Calculated properties

- C2/m Sb2AsS2(20-1) on R-3m Sb2Te3(0001): r²SCAN+rVV10 with HSE06 band edges valence band step from the substrate to the film 0.400 eV, conduction band step from the substrate to the film 0.795 eV
- KPrTe2(0001)/titanium dioxide (101) (P4_2/mnm) stack: r²SCAN+rVV10 with HSE06 band edges (remark: 4f levels left out) valence band step from the substrate to the film 3.13 eV, conduction band step from the substrate to the film 1.36 eV
- Ia-3 Mg3P2(110) on I4/mcm BaTe2(112): r²SCAN+rVV10 with HSE06 band edges valence band step from the substrate to the film -0.957 eV, conduction band step from the substrate to the film 0.194 eV
- Cu2HgSiTe4(001)/barium hydride chloride (001) stack: r²SCAN+rVV10 with HSE06 band edges valence band step from the substrate to the film 2.02 eV, conduction band step from the substrate to the film -1.72 eV
- F-43m ScAuSn(100) on P4mm BaTiO3(100): r²SCAN+rVV10 with HSE06 band edges valence band step from the substrate to the film 3.40 eV, conduction band step from the substrate to the film 0.276 eV
- SrCaSi(001)/rhombohedral alumina(0001) stack: r²SCAN+rVV10 with HSE06 band edges valence band step from the substrate to the film 6.13 eV, conduction band step from the substrate to the film -1.23 eV
- tin diselenide (0001)/silicon(110) stack, lattice match 4: r²SCAN+rVV10 with HSE06 band edges valence band step from the substrate to the film -0.327 eV, conduction band step from the substrate to the film -0.174 eV
- SrBiO3(011)/4H silicon carbide (10-10) stack: r²SCAN+rVV10 with HSE06 band edges valence band step from the substrate to the film 0.618 eV, conduction band step from the substrate to the film -1.43 eV
- I4/mmm Sr4As2O(001) on F-43m ZnS(100): r²SCAN+rVV10 with HSE06 band edges valence band step from the substrate to the film 1.37 eV, conduction band step from the substrate to the film -0.288 eV
- MgO2H2(0001)/gallium selenide (0001) (P6_3/mmc) stack: r²SCAN+rVV10 with HSE06 band edges valence band step from the substrate to the film -0.328 eV, conduction band step from the substrate to the film 4.42 eV
- rhombohedral molybdenum disulfide (0001)/silicon carbide (110) (F-43m) stack, lattice match 3: r²SCAN+rVV10 with HSE06 band edges valence band step from the substrate to the film 1.10 eV, conduction band step from the substrate to the film 0.290 eV
- Ag2BaS2(0001)/germanium monosulfide (100) stack: r²SCAN+rVV10 with HSE06 band edges valence band step from the substrate to the film -0.0587 eV, conduction band step from the substrate to the film 0.239 eV
- strontium cyanamide (01-12)/silicon(110) stack: r²SCAN+rVV10 with HSE06 band edges valence band step from the substrate to the film -3.32 eV, conduction band step from the substrate to the film -0.0233 eV
- lithium hydride (100)/calcium hydride chloride (001) stack: r²SCAN+rVV10 with HSE06 band edges valence band step from the substrate to the film 2.00 eV, conduction band step from the substrate to the film 1.04 eV
- calcium telluride (100)/CaMg2Bi2(01-11) stack, lattice match 4: r²SCAN+rVV10 with HSE06 band edges valence band step from the substrate to the film -0.182 eV, conduction band step from the substrate to the film 1.27 eV
- Pnnm InS(010) on P63/mmc MoSe2(0001): r²SCAN+rVV10 with HSE06 band edges valence band step from the substrate to the film -1.32 eV, conduction band step from the substrate to the film -0.830 eV
- P-31m Li2ZrF6(10-11) on P63/mmc BN(0001): r²SCAN+rVV10 with HSE06 band edges valence band step from the substrate to the film -5.01 eV, conduction band step from the substrate to the film -1.55 eV
- xenon(111)/CaMg2As2(0001) stack, lattice match 2: r²SCAN+rVV10 with HSE06 band edges valence band step from the substrate to the film -4.38 eV, conduction band step from the substrate to the film 0.752 eV
- Pmc21 AlInN2(010) [wurtzite (10-10)] on I4/mmm Bi2O2Se(112), fit 2: r²SCAN+rVV10 with HSE06 band edges valence band step from the substrate to the film -1.11 eV, conduction band step from the substrate to the film 0.458 eV
- indium arsenide (110)/indium phosphide (110) stack: r²SCAN+rVV10 with HSE06 band edges valence band step from the substrate to the film 0.455 eV, conduction band step from the substrate to the film -0.636 eV; vs experiment: the interface of InP with InAs: conduction band offset = 0.5 eV (InP's edge is the higher)
- tetragonal germanium dioxide (110)/AlInN2(010) [wurtzite (10-10)] stack: r²SCAN+rVV10 with HSE06 band edges valence band step from the substrate to the film -3.10 eV, conduction band step from the substrate to the film -1.87 eV
- cubic germanium telluride (100)/indium phosphide (100) stack, lattice match 2: r²SCAN+rVV10 with HSE06 band edges valence band step from the substrate to the film 0.741 eV, conduction band step from the substrate to the film -0.359 eV
- indium fluoride (01-12)/zinc selenide (110) stack: r²SCAN+rVV10 with HSE06 band edges valence band step from the substrate to the film -4.62 eV, conduction band step from the substrate to the film -0.521 eV
- potassium hexachlorostannate (100)/strontium telluride (100) stack: r²SCAN+rVV10 with HSE06 band edges valence band step from the substrate to the film -4.29 eV, conduction band step from the substrate to the film -2.79 eV
- cesium hydride (100)/tin dioxide (100) stack: r²SCAN+rVV10 with HSE06 band edges valence band step from the substrate to the film 3.12 eV, conduction band step from the substrate to the film 3.49 eV
- Fm-3m MgSe(100) on F-43m GaAs(110): r²SCAN+rVV10 with HSE06 band edges valence band step from the substrate to the film -1.25 eV, conduction band step from the substrate to the film -0.0156 eV
- calcium oxide (100)/barium nickelate (10-10) stack, lattice match 2: r²SCAN+rVV10 with HSE06 band edges valence band step from the substrate to the film 0.911 eV, conduction band step from the substrate to the film 3.03 eV
- Fm-3m SnF3(111) on R3m MoS2(0001): r²SCAN+rVV10 with HSE06 band edges valence band step from the substrate to the film -1.15 eV, conduction band step from the substrate to the film 1.41 eV
- phosphorus pentoxide (100)/cubic cadmium selenide (110) stack: r²SCAN+rVV10 with HSE06 band edges valence band step from the substrate to the film -4.90 eV, conduction band step from the substrate to the film 1.32 eV
- BiGaO3(001)/InGaP2(112) [zincblende (110)] stack: r²SCAN+rVV10 with HSE06 band edges valence band step from the substrate to the film -2.02 eV, conduction band step from the substrate to the film -0.862 eV
- Pnnm FeP2(010) on P3221 SiO2(10-10): r²SCAN+rVV10 with HSE06 band edges valence band step from the substrate to the film 2.43 eV, conduction band step from the substrate to the film -3.82 eV
- hexagonal boron nitride (0001)/magnesium sulfide (100) stack: r²SCAN+rVV10 with HSE06 band edges valence band step from the substrate to the film -0.793 eV, conduction band step from the substrate to the film 0.890 eV